Computed values

| Crystal | Case | Theory | Remark | Result |
|---|---|---|---|---|
| methylated amorphous SiO2 (a model of SiOCH), with 2.8 Si-CH3 and 1.4 OH per nm² | reaction O-H* + Si2H6 → O-SiH2(SiH3)* + H2, 1.45 nm² cell, gas at 10 Pa | transition-state theory on rev-vdW-DF2//r²SCAN+rVV10 | not checked against measurements; one patch of a glass that a learned potential made; the slab may have a lower form | log10 of the rate constant of desorption of the gaseous product in s⁻¹ (250 °C) 12.8 |
| a-Si3N4 surface bearing 4.3 NH2 groups and 4.3 NH groups per nm² | reaction N-H* + Hf(NO3)4 → N-Hf(NO3)3* + HNO3 at a full inhibitor layer of acetic acid (bound by AcOH + NH2* → C2H3O2* + NH3; 4.3 per nm²), less one molecule per cell,, supercell area 1.16 nm², p_gas = 10 Pa | transition-state theory on r²SCAN+rVV10 | not checked against measurements; its edge-sharing tetrahedra may be unusually reactive; one patch of a glass that a learned potential made; the slab has a lower form; with estimated vibrations | log10 of the rate constant of desorption of the gaseous product in s⁻¹ (250 °C) 11.5; log10 of the reaction probability per collision (250 °C) -6.0 |